Relaxed structures from a DFT study of Mo on In's site next to interstitial O in In2O3 (Ia-3)

They can include metastable forms, forms that only their symmetry keeps from distorting, and reference structures, such as a clean host or a free molecule. Many lattices were held, and may come from another functional. Learned potentials proposed many of the starting structures, and made any amorphous part.

A supercell with the defect (31 In, 1 Mo and 49 O atoms, net moment 1 μB), relaxed in r2SCAN:
81
Lattice="0 10.157 0 0 0 -10.157 -10.157 0 0" pbc="T T T"
In -7.637 2.9 -10.152
In -2.527 2.207 -10.148
In -5.099 5.104 -10.14
In -7.552 7.928 -10.056
O -8.909 6.367 -9.263
O -6.494 1.423 -9.187
O -3.698 3.75 -9.186
O -1.429 8.843 -9.206
O -0.897 1.475 -8.836
O -4.098 6.518 -8.846
O -5.926 8.966 -8.818
O -3.689 1.011 -8.735
O -9.073 3.827 -8.736
O -1.409 6.046 -8.744
O -8.794 9.163 -8.723
O -6.491 4.112 -8.616
O -6.847 6.717 -8.271
In -0.048 7.614 -7.999
In -5.072 2.532 -7.938
Mo -7.842 5.297 -7.729
In -7.253 0.014 -7.624
In -2.173 0.022 -7.622
In -2.917 5.083 -7.608
In -5.088 7.659 -7.356
In -10.113 2.577 -7.285
O -8.795 0.973 -6.512
O -1.344 4.116 -6.514
O -9.143 6.449 -6.543
O -3.716 9.199 -6.514
O -6.033 1.4 -6.402
O -4.097 3.635 -6.401
O -0.959 8.715 -6.431
O -8.683 3.776 -6.151
O -6.706 5.59 -6.168
O -1.39 1.343 -6.063
O -3.774 6.427 -6.067
O -6.486 8.721 -6.057
In -7.613 2.216 -5.092
In -2.522 2.86 -5.082
In -10.129 5.059 -5.119
In -2.558 7.95 -5.104
In -10.137 10.143 -5.097
In -5.08 10.122 -5.076
In -5.069 5.022 -5.009
In -7.609 7.224 -5.047
O -1.425 6.407 -4.173
O -3.65 1.324 -4.117
O -8.727 8.79 -4.128
O -6.515 3.677 -4.013
O -9.177 1.412 -3.752
O -0.951 3.651 -3.753
O -6.419 0.927 -3.658
O -8.84 6.023 -3.662
O -6.035 6.486 -3.701
O -4.102 8.715 -3.746
O -1.331 9.18 -3.676
O -3.725 4.07 -3.636
In -5.094 2.51 -2.863
In 0 7.617 -2.89
In -2.199 5.09 -2.571
In -2.862 10.15 -2.559
In -7.288 5.072 -2.517
In -7.956 10.125 -2.534
In -10.154 2.518 -2.215
In -5.082 7.625 -2.187
O -1.331 0.963 -1.426
O -4.079 1.447 -1.354
O -8.842 4.092 -1.421
O -3.748 6.043 -1.441
O -0.999 6.504 -1.379
O -6.414 9.179 -1.407
O -6.047 3.655 -1.283
O -9.169 8.705 -1.333
O -8.724 1.337 -0.968
O -1.447 3.728 -0.989
O -6.517 6.407 -0.972
O -3.64 8.837 -0.991
In -5.06 0.078 -0.044
In -0.081 5.051 -0.024
In -2.552 7.287 -0.025
In -10.129 10.143 -0.012

A supercell with the defect (31 In, 1 Mo and 49 O atoms, net moment 1 μB), relaxed in HSE06:
81
Lattice="0 10.157 0 0 0 -10.157 -10.157 0 0" pbc="T T T"
In -2.527 2.21 -10.147
In -7.634 2.906 -10.146
In -5.098 5.106 -10.141
In -7.552 7.927 -10.06
O -8.907 6.378 -9.267
O -6.49 1.424 -9.185
O -3.701 3.749 -9.18
O -1.425 8.845 -9.205
O -0.894 1.478 -8.831
O -1.409 6.052 -8.753
O -4.093 6.518 -8.847
O -5.931 8.967 -8.819
O -3.684 1.015 -8.739
O -9.064 3.847 -8.723
O -8.789 9.163 -8.733
O -6.492 4.112 -8.621
O -6.846 6.702 -8.262
In -0.047 7.616 -8.005
In -5.076 2.534 -7.938
Mo -7.84 5.31 -7.729
In -7.253 0.013 -7.625
In -2.168 0.027 -7.622
In -2.915 5.084 -7.611
In -5.076 7.671 -7.366
In -10.112 2.579 -7.279
O -9.144 6.432 -6.56
O -8.792 0.967 -6.507
O -1.352 4.113 -6.509
O -3.71 9.201 -6.51
O -6.038 1.39 -6.405
O -4.094 3.636 -6.405
O -0.96 8.715 -6.436
O -6.725 5.573 -6.162
O -1.386 1.345 -6.064
O -8.706 3.754 -6.126
O -3.781 6.43 -6.077
O -6.476 8.708 -6.062
In -7.615 2.209 -5.088
In -2.524 2.86 -5.081
In -10.131 5.052 -5.116
In -2.56 7.949 -5.106
In -10.136 10.14 -5.098
In -5.08 10.122 -5.075
In -5.074 5.02 -5.016
In -7.606 7.218 -5.047
O -1.423 6.408 -4.175
O -3.653 1.328 -4.11
O -8.728 8.784 -4.129
O -6.512 3.671 -4.011
O -6.42 0.926 -3.66
O -9.176 1.399 -3.742
O -0.961 3.652 -3.744
O -8.839 6.026 -3.668
O -6.038 6.478 -3.7
O -4.099 8.718 -3.745
O -1.336 9.175 -3.683
O -3.727 4.074 -3.642
In -5.094 2.512 -2.863
In -0.001 7.617 -2.894
In -2.201 5.09 -2.571
In -2.862 10.151 -2.559
In -7.287 5.07 -2.518
In -7.956 10.125 -2.532
In -10.153 2.519 -2.212
In -5.082 7.625 -2.189
O -1.336 0.97 -1.421
O -4.08 1.446 -1.354
O -8.838 4.089 -1.416
O -3.746 6.05 -1.438
O -1.003 6.503 -1.386
O -6.417 9.174 -1.402
O -6.051 3.661 -1.285
O -9.171 8.717 -1.343
O -8.727 1.346 -0.966
O -1.44 3.731 -0.984
O -6.513 6.411 -0.976
O -3.642 8.835 -0.997
In -5.058 0.076 -0.044
In -0.074 5.061 -0.028
In -2.552 7.288 -0.028
In -10.128 10.147 -0.013

A supercell with the defect (31 In, 1 Mo and 49 O atoms, net moment 1 μB), relaxed in PBEsol:
81
Lattice="0 10.157 0 0 0 -10.157 -10.157 0 0" pbc="T T T"
In -2.524 2.208 -10.147
In -7.546 7.932 -10.055
O -6.493 1.436 -9.18
O -3.712 3.748 -9.181
O -8.876 6.34 -9.228
O -1.424 8.842 -9.201
O -4.091 6.52 -8.858
O -0.891 1.475 -8.838
O -1.402 6.052 -8.75
O -5.935 8.977 -8.826
O -3.685 1.008 -8.74
O -9.061 3.847 -8.725
O -8.795 9.149 -8.722
O -6.501 4.124 -8.581
O -6.812 6.709 -8.263
In -0.046 7.61 -7.99
In -5.058 2.515 -7.929
Mo -7.802 5.285 -7.741
In -7.26 0.016 -7.622
In -2.162 0.027 -7.622
In -2.92 5.088 -7.611
In -5.056 7.694 -7.373
In -10.116 2.576 -7.284
O -9.126 6.438 -6.551
O -8.798 0.969 -6.511
O -1.353 4.114 -6.52
O -3.712 9.21 -6.511
O -6.039 1.393 -6.4
O -4.103 3.643 -6.402
O -0.962 8.714 -6.428
O -8.698 3.761 -6.155
O -6.78 5.523 -6.153
O -1.388 1.346 -6.065
O -3.794 6.433 -6.077
O -6.484 8.709 -6.068
In -7.619 2.215 -5.09
In -2.525 2.862 -5.081
In -10.128 5.056 -5.13
In -7.619 7.231 -5.05
In -2.559 7.95 -5.104
In -10.14 10.145 -5.095
In -5.086 10.122 -5.071
In -5.071 5.027 -5.009
O -1.421 6.406 -4.179
O -3.655 1.326 -4.114
O -8.73 8.794 -4.125
O -6.515 3.682 -4.011
O -0.954 3.655 -3.756
O -6.422 0.932 -3.659
O -9.176 1.407 -3.749
O -8.842 6.026 -3.67
O -6.046 6.487 -3.716
O -4.101 8.716 -3.749
O -1.333 9.175 -3.677
O -3.73 4.071 -3.636
In -5.096 2.513 -2.864
In -0.001 7.616 -2.893
In -2.194 5.091 -2.579
In -2.862 10.154 -2.561
In -7.295 5.074 -2.519
In -7.958 10.123 -2.535
In -0.004 2.516 -2.218
In -5.085 7.631 -2.195
O -3.744 6.056 -1.455
O -1.333 0.964 -1.421
O -4.075 1.456 -1.354
O -8.848 4.089 -1.417
O -0.993 6.501 -1.376
O -6.414 9.177 -1.406
O -6.059 3.66 -1.272
O -9.159 8.694 -1.329
O -8.729 1.331 -0.973
O -1.449 3.731 -0.991
O -6.514 6.409 -0.974
O -3.643 8.842 -0.996
In -5.061 0.087 -0.054
In -7.651 2.891 -0.002
In -5.077 5.107 -0.008
In -0.08 5.052 -0.02
In -2.545 7.294 -0.035
In -10.129 10.136 -0.015

A supercell with the defect (31 In, 1 Mo and 49 O atoms, net moment 1 μB), relaxed in RPBE:
81
Lattice="0 10.157 0 0 0 -10.157 -10.157 0 0" pbc="T T T"
In -7.648 2.899 -10.153
In -2.524 2.206 -10.144
In -5.1 5.102 -10.14
In -7.552 7.938 -10.056
O -8.901 6.357 -9.271
O -6.505 1.417 -9.189
O -3.69 3.754 -9.184
O -1.441 8.847 -9.21
O -0.89 1.482 -8.847
O -4.104 6.524 -8.844
O -5.916 8.962 -8.82
O -3.693 1.01 -8.725
O -9.082 3.821 -8.742
O -1.407 6.042 -8.736
O -8.804 9.17 -8.709
O -6.495 4.108 -8.604
O -6.85 6.723 -8.266
In -0.047 7.61 -8.002
In -5.071 2.531 -7.937
Mo -7.842 5.288 -7.73
In -7.249 0.015 -7.623
In -2.169 0.02 -7.623
In -2.922 5.084 -7.602
In -10.113 2.577 -7.29
In -5.09 7.655 -7.338
O -8.799 0.976 -6.524
O -1.338 4.114 -6.526
O -9.144 6.456 -6.537
O -3.721 9.202 -6.521
O -6.029 1.41 -6.395
O -4.098 3.628 -6.39
O -0.954 8.705 -6.426
O -8.659 3.792 -6.173
O -6.701 5.579 -6.17
O -1.393 1.338 -6.065
O -3.764 6.424 -6.057
O -6.499 8.733 -6.051
In -7.612 2.222 -5.098
In -2.518 2.858 -5.08
In -10.124 5.058 -5.128
In -2.554 7.953 -5.105
In -10.133 10.143 -5.101
In -5.08 10.121 -5.073
In -5.059 5.026 -4.997
In -7.612 7.221 -5.05
O -1.43 6.4 -4.181
O -3.641 1.319 -4.119
O -8.717 8.796 -4.13
O -6.526 3.686 -4.015
O -9.175 1.422 -3.763
O -0.944 3.645 -3.764
O -6.414 0.927 -3.65
O -8.847 6.018 -3.653
O -6.033 6.497 -3.705
O -4.101 8.704 -3.748
O -1.322 9.182 -3.67
O -3.727 4.065 -3.618
In -5.098 2.509 -2.863
In 0.001 7.615 -2.891
In -2.196 5.095 -2.576
In -2.861 10.15 -2.56
In -7.29 5.074 -2.514
In -7.957 10.124 -2.537
In -10.156 2.515 -2.22
In -5.082 7.628 -2.182
O -1.324 0.958 -1.434
O -8.855 4.092 -1.432
O -3.755 6.04 -1.448
O -1 6.515 -1.372
O -6.41 9.185 -1.413
O -4.072 1.462 -1.35
O -6.049 3.645 -1.276
O -9.163 8.688 -1.326
O -8.715 1.328 -0.972
O -1.464 3.731 -0.998
O -6.528 6.405 -0.97
O -3.632 8.845 -0.987
In -5.059 0.086 -0.048
In -0.092 5.044 -0.024
In -2.557 7.285 -0.023
In -10.128 10.138 -0.014
